DFT results

| Formula | Space group | Case | Method | Remark | Result |
|---|---|---|---|---|---|
| AcCd2BiO6 | R3 | gold dopant on a cadmium site (Au_{Cd}) (site 2 of 2), 1 in 6 | HSE06 | - | theoretical gap between filled and empty levels 0.000 eV |
| Ir7NiSn2Ge2 | Cm | - | HSEsol | - | density of states within about 0.4 eV of the Fermi level 0.428 states/eV per atom |
| La2Pd6B | P-3m1 | (0001) surface, 21.2 Å film | HSE12s | - | theoretical band gap 0.00 eV |
| Ba2Pt6BGe | R-3m | - | HSEsol | - | density of states within about 0.4 eV of the Fermi level 0.214 states/eV per atom |
| Sr5AgZn4 | P4/mmm | (101) surface, 11.2 Å film | HSE06 | - | theoretical band gap 0.00 eV |
| LaPdZn2Si(010) surface | Imm2 | 8.6 Å film | rev-vdW-DF2 | - | work function 3.73 eV |
| ilmenite-type ZnTiO3 | R-3 | germanium dopant on a titanium site (Ge_{Ti}), 1 in 8 | r²SCAN+D3(BJ)-ATM | - | substitution energy 4.76 eV |
| IrSF | P3m1 | - | SevenNet-l3i5+D3(BJ) (machine-learned potential) | - | elastic constant C44 7.43 GPa; Poisson's ratio (Hill average) 0.378 |
| Pb2Sn4S3Se3 | P-3m1 | - | HSE06 | - | theoretical gap between filled and empty levels 0.018 eV |
| CsCNSe | Pnma | (010) surface, 6.3 Å film | WC | doubtful: it includes the strain energy of another functional's geometry | surface energy 0.10 J/m² |
| In2AlAs2Sb(010) surface | Cm | 10.8 Å film | optB86b-vdW | - | ionization potential 4.97 eV |
| Au2In3 | P-3m1 | silver dopant on a gold site (Ag_{Au}), 8.33% Ag | r2SCAN | - | lattice constant a 4.570 Å; lattice constant c 6.405 Å; mean distance from the doped site to its 11 nearest neighbours 3.056 Å; change in volume per atom -0.350 % |
| Pt5NiCu4 | P4/mmm | - | MACE-MPA-0 (machine-learned potential) | without LO-TO splitting | highest zone-center phonon frequency 224 cm⁻¹ |
| KAgRuF6 | P312 | - | WC | - | largest spin moment on one atom 1.429 μB |
| WMo2S5Te | Cm | freestanding sheet, 1 layer | rVV10 | doubtful | ionization potential 5.32 eV |
| PtNiCu2 | P4mm | - | PBEsol+DMFT | - | largest lasting moment of a d shell in the paramagnet 0.288 μB; largest instantaneous moment of a d shell 1.018 μB; mass enhancement of the quasiparticles 1.556 |